{"compound": "Ta2Zr2C3Si", "space_group": "R3m", "system": "cell parameters taken from Ta2Nb2C3Si", "method": "r2SCAN+rVV10", "computed E_g [eV]": 0.00}
{"compound": "HfV2Si6", "space_group": "C222", "method": "PET-OMAD-S (machine-learned potential)", "ΔH_f [eV/atom]": -0.54}
{"compound": "2H-silicon carbide", "space_group": "P6_3mc", "system": "+0.5% [0001] uniaxial strain", "method": "GFN1-xTB (tight binding)", "E(ε) − E(0) [meV per atom]": 0.385, "axial stress under uniaxial loading (tensile positive) [GPa]": 2.185}
{"compound": "TaSbO5", "space_group": "P1", "system": "P1 atomic arrangement with 67% mixed pairs", "method": "PBE0", "computed E_g [eV]": 4.32}